r2SCAN+rVV10 run on Cs₃BP₂ in #15, at a temperature of 300 K finished: Cv-weighted anharmonic phonon linewidth as % of frequency = 5.0
DFT-r2SCAN run on Cu₂WO₄ in #2, at a temperature of 300 K finished: Cv-weighted anharmonic phonon linewidth as % of frequency = 3.2